Computed values

metal-ferroelectric-metal stack of (001)-oriented P4mm PbTiO₃ and Pt(001) electrodes at zero bias, 17 cation planes thick, ending in TiO2, at -3% biaxial strain, fcc Pt strained to fit the film, abrupt single-domain model, planes counted from the interface that the polarization points away from by r2SCAN+rVV10 (remark: not checked against measurements) => DOS at the Fermi level in cation layer 1 0.031 per eV per cation, DOS at the Fermi level in cation layer 2 0.0021 per eV per cation, DOS at the Fermi level in cation layer 3 0.00033 per eV per cation, DOS at the Fermi level in cation layer 4 3.3e-05 per eV per cation, DOS at the Fermi level in cation layer 5 7.4e-06 per eV per cation, DOS at the Fermi level in cation layer 6 1.4e-06 per eV per cation
tetragonal PbTiO₃(001) film (space group P4mm) between two short-circuited RuO₂-terminated SrRuO₃(001) electrodes, thickness 17 cation planes, terminated by PbO, in-plane biaxial strain -1%, SrRuO₃ in the cubic perovskite structure strained to match the ferroelectric, abrupt junctions, single-domain state, plane 1 at the interface that P points away from by r2SCAN+rVV10 (remark: not checked against measurements) => DOS at the Fermi level in cation layer 1 0.066 per eV per cation, DOS at the Fermi level in cation layer 2 0.013 per eV per cation, DOS at the Fermi level in cation layer 3 0.0014 per eV per cation, DOS at the Fermi level in cation layer 4 0.00035 per eV per cation, DOS at the Fermi level in cation layer 5 2.2e-05 per eV per cation, DOS at the Fermi level in cation layer 6 1.1e-05 per eV per cation